Crystal & Method & Remark & Base-10 logarithm of the forward reaction rate constant in s⁻¹ at 200 °C & Base-10 logarithm of the forward reaction rate constant in s⁻¹ at 300 °C & Base-10 logarithm of the forward reaction rate constant in s⁻¹ at 400 °C & log10 of the reverse rate constant in s⁻¹ at 300 °C, per site at unit coverages & log10 of the reactive sticking probability at 300 °C \\
\hline
the reaction HI* → H* + I* on Si-terminated HfSi(210) (axes b < c < a) & harmonic transition-state theory on rev-vdW-DF2 & this method missed its lab check on barriers; the saddle is mainly another motion than the bond's breaking & 12.2 & 12.3 & 12.5 & 1.3 & 0.0 \\